DFT results

[r2SCAN+rVV10] α-cristobalite SiO2(101) with 2.4 OSiMe3 and 2.4 OH per nm², reaction O-H* + AlMe3 → O-AlMe2* + CH4 (first ligand exchange), 1.63 nm² cell (remark: not checked against measurements): reactant adsorption energy (negative if bound) = -1.00 eV, energy of reaction ΔEr (reactants and products both separated) = -2.19 eV, energy change on going from infinitely separated reactants to surface-bound products, before any desorb = -2.02 eV
[HSE06-D3(BJ)//r2SCAN+rVV10 with a ωB97M-V cluster correction] dimerized silicon (100)-(2×1) with one Si–H bond per dimer atom, reaction Si-H* + BMe3 → Si-BMe2* + CH4 (ligand exchange on a hydrogen-ended surface), 1.18 nm² cell (remark: not checked against measurements): reactant adsorption energy (negative if bound) = -0.34 eV, energy of reaction ΔEr (reactants and products both separated) = -0.18 eV, energy change on going from infinitely separated reactants to surface-bound products, before any desorb = -0.33 eV, desorption energy of the gas-phase product = 0.15 eV
[r2SCAN+rVV10] Si0.5Ge0.5(100)-(2×1), with one F on each dimer atom, etch step F2(g) → F (on a further Ge and a further Ge) + F (on the site's own Ge), with the surface's Ge-Ge and Ge-F parted, and Ge-F formed (the first reaction of F2 near the Ge-Ge back bond of (*Ge)(*Si)GeF2; once the site has reacted with 1 F2), at a site with one Ge that starts bonded to F at 1.72, F at 1.78, Si at 2.40 and Ge at 2.43 Å, 1.22 nm² cell (remark: not checked against measurements; one random arrangement of the alloy): reactant adsorption energy (negative if bound) = -0.22 eV, reaction energy from separated reactants to product = -5.56 eV
[RPBE//r2SCAN+rVV10] a-InGaZnO4 (6.9 OH/nm²), reaction O-H* + Sn(tBu)(NMe2)3 → O-Sn(tBu)(NMe2)2* + HNMe2 (first ligand exchange), 1.16 nm² cell (remark: not checked against measurements; one patch of a glass that a learned potential made): reactant adsorption energy (negative if bound) = 0.55 eV, energy of reaction ΔEr (reactants and products both separated) = 0.33 eV, ΔE from infinitely separated reactants to infinitely separated products for the best of the sites tested = -0.61 eV, energy change on going from infinitely separated reactants to surface-bound products, before any desorb = 0.32 eV, desorption energy of the gas-phase product = 0.01 eV
[ωB97M-V//r2SCAN+rVV10] GaN(0001) with 0.75 ML Cl (relative to top-layer Ga), ligand transfer Cl* + Hacac → acac* + HCl, which hands acac to a top Ga atom (originally bonded to 3 N and 2 Cl), 1.05 nm² cell (remark: not checked against measurements; the polar slab has an unscreened field): adsorption energy before reaction (negative if bound) = -0.50 eV
[rev-vdW-DF2//r2SCAN+rVV10] hydroxylated monoclinic ZrO2(-111), with 2.3 terminal OH, 2.3 bridging OH and 2.3 H2O per nm², reaction O-H* + Zr(NMe2)4 → O-Zr(NMe2)3* + HNMe2 (first ligand exchange), 1.33 nm² cell (remark: not checked against measurements; other bonds change too): adsorption energy before reaction (negative if bound) = -1.18 eV, E_rxn (separated products vs. separated reactants) = -1.57 eV, reaction energy excluding product desorption (separated reactants to adsorbed products) = -1.40 eV
[rev-vdW-DF2//r2SCAN+rVV10] clean Ge(001)-2×1, reaction AsH2C(CH3)3(g) → AsHC(CH3)3* + H* (dissociative adsorption; AsHC(CH3)3 goes to the Ge atom and H to the Sn atom) at neighbouring atoms of two dimers in one row (bare Ge and bare Sn), 2.56 nm² cell (remark: not checked against measurements): adsorption energy before reaction (negative if bound) = -1.00 eV, reaction energy relative to the separated reactants = -0.92 eV
[RPBE//r2SCAN+rVV10] clean (110) facet of InAs, etch step HF(g) → F (on 1 In) + H (on 1 As) (HF splitting its H-F bond, starting over In and As), 1.57 nm² cell (remark: not checked against measurements): reactant adsorption energy (negative if bound) = -0.24 eV, reaction energy from separated reactants to product = -0.11 eV, ΔE of the same dissociation, separated reactants to lowest-energy product found, bonding not necessarily as in the equation = -0.27 eV
[RPBE//r2SCAN+rVV10] clean (110) facet of In0.5Ga0.5As, etch step *GaBr2 + HBr(g) → *GaBr2-Br + H (on 1 As), where Br is shared with In (HBr splitting its H-Br bond; once the site has reacted with 2 HBr), 1.46 nm² cell (remark: not checked against measurements; the alloy is an ordered stand-in): reactant adsorption energy (negative if bound) = 0.03 eV, reaction energy from separated reactants to product = -0.29 eV
[rev-vdW-DF2//r2SCAN+rVV10] H-covered AlN(000-1), reaction NH2(g) + H* → NH3(g) (abstraction by a radical) at a surface N atom, H on three top atoms in four, 1.00 nm² cell (remark: not checked against measurements): reactant adsorption energy (negative if bound) = -0.69 eV, energy of reaction ΔEr (reactants and products both separated) = -0.24 eV, energy change on going from infinitely separated reactants to surface-bound products, before any desorb = -0.66 eV, desorption energy of the gas-phase product = 0.42 eV
[ωB97M-V//r2SCAN+rVV10] clean m-WO3(001), etch step SF4(g) → F (on 1 W) + SF3 (on 1 O) (SF4 breaking its S-F bond), 1.08 nm² cell (remark: not checked against measurements): adsorption energy before reaction (negative if bound) = -0.94 eV, reaction energy from the separated reactants to the product = -0.21 eV
[rev-vdW-DF2//r2SCAN+rVV10] Pt(111) surface, no adsorbates or surface termination groups, reaction WF6 → WF5* + F* (dissociative adsorption), 1.07 nm² cell (remark: not checked against measurements; its electronic state is in doubt): adsorption energy before reaction (negative if bound) = -0.25 eV, reaction energy relative to the separated reactants = 0.84 eV, reaction energy relative to the separated reactants, product at the best site found = 0.77 eV